Simulation summary

| Compound | Case | Method | Remark | Result |
|---|---|---|---|---|
| amorphous HfO2 surface with an OH density of 6.7 nm⁻² | reaction [C3H3N2]H* + HfCl4 → [C3H3N2]HfCl3* + HCl at a full inhibitor layer of imidazole (bound by imidazole + OH* → C3H3N2* + H2O; 3.3 per nm²), 1.19 nm² cell, gas at 10 Pa | transition-state theory on r2SCAN+rVV10 | not checked against measurements; an unconfirmed saddle; one patch of a glass that a learned potential made; with estimated vibrations | log10 of the net rate per site in s⁻¹ at 150 °C, ignoring competing reactions -11.7; log10 of the net rate per site in s⁻¹ at 250 °C, ignoring competing reactions -7.0; log10 of the net rate per site in s⁻¹ at 350 °C, ignoring competing reactions -3.8 |
| clean Ru(0001) | reaction HfCp(NMe2)3 → Hf(C5H5)(NMe2)2* + NMe2* (HfCp(NMe2)3 = (cyclopentadienyl)tris(dimethylamido)hafnium) at a full inhibitor layer of 1-octanethiol (bound by OctSH → C8H17S* + ½ H2; 5.7 per nm²), 1.57 nm² cell, gas at 10 Pa | transition-state theory on rev-vdW-DF2//r2SCAN+rVV10 | not checked against measurements; a structure isn't fully relaxed; a surface atom is drawn up, over an unknown barrier; from a constrained structure, not a true saddle; the final products' energy is unknown; the inhibitors move aside, over an unknown barrier; with estimated vibrations | log10 of the net rate per site in s⁻¹ at 150 °C, ignoring competing reactions -97.9; log10 of the net rate per site in s⁻¹ at 250 °C, ignoring competing reactions -80.5; log10 of the net rate per site in s⁻¹ at 350 °C, ignoring competing reactions -68.7 |
| clean Cu(111) | reaction [C4H7O2]* + Ru(EtCp)2 → EtCp* + [C4H7O2]Ru(EtCp)* (Ru(EtCp)2 = bis(ethylcyclopentadienyl)ruthenium) at a full inhibitor layer of butanoic acid (bound by nPrCOOH → C4H7O2* + ½ H2; 6.1 per nm²), 1.48 nm² cell, gas at 10 Pa | transition-state theory on rev-vdW-DF2//r2SCAN+rVV10 | not checked against measurements; a surface atom is drawn up, over an unknown barrier; from a constrained structure, not a true saddle; the final products' energy is unknown; with estimated vibrations | log10 of the net rate per site in s⁻¹ at 150 °C, ignoring competing reactions -82.7; log10 of the net rate per site in s⁻¹ at 250 °C, ignoring competing reactions -67.0; log10 of the net rate per site in s⁻¹ at 350 °C, ignoring competing reactions -56.3 |
| amorphous SiO2 with 4.1 F per nm² | reaction F* + MoOCl4 → Cl* + MoOFCl3, 1.45 nm² cell, gas at 10 Pa | transition-state theory on r2SCAN+rVV10 | this method missed its lab check on sticking probabilities; a higher saddle may lie on the way; one patch of a glass that a learned potential made; the slab has a lower form | log10 of the net rate per site in s⁻¹ at 150 °C, ignoring competing reactions -8.7; log10 of the net rate per site in s⁻¹ at 250 °C, ignoring competing reactions -7.2; log10 of the net rate per site in s⁻¹ at 350 °C, ignoring competing reactions -6.2; log10 of the net rate per site in s⁻¹ at 450 °C, ignoring competing reactions -5.5 |
| clean (100)-oriented TiN surface | reaction [C2H5S]* + Ru(EtCp)2 → EtCp* + [C2H5S]Ru(EtCp) (Ru(EtCp)2 = bis(ethylcyclopentadienyl)ruthenium) at a full inhibitor layer of ethanethiol (bound by EtSH → C2H5S* + ½ H2; 5.0 per nm²), 1.78 nm² cell, gas at 10 Pa | transition-state theory on optB88-vdW//r2SCAN+rVV10 | not checked against measurements; a higher saddle may lie on the way; no saddle was found; other bonds change too; the products lie above the transition state; with estimated vibrations | log10 of the net rate per site in s⁻¹ at 150 °C, ignoring competing reactions -38.3; log10 of the net rate per site in s⁻¹ at 250 °C, ignoring competing reactions -30.3; log10 of the net rate per site in s⁻¹ at 350 °C, ignoring competing reactions -24.9 |
| bare W(110) | reaction [C6H6N]* + HfCl4 → Cl* + [C6H6N]HfCl3* at a full inhibitor layer of aniline (bound by aniline → C6H6N* + ½ H2; 2.7 per nm²), 1.48 nm² cell, gas at 10 Pa | transition-state theory on optB88-vdW//r2SCAN+rVV10 | not checked against measurements; from a constrained structure, not a true saddle; the product can fall back, so it assumes a further step that takes 1 s; with estimated vibrations | log10 of the net rate per site in s⁻¹ at 150 °C, ignoring competing reactions -2.6; log10 of the net rate per site in s⁻¹ at 250 °C, ignoring competing reactions -4.8; log10 of the net rate per site in s⁻¹ at 350 °C, ignoring competing reactions -6.2 |